compound; symmetry; functional; formation energy from the elements [eV/atom]
La3AlC; Pm-3m; LDA; -0.14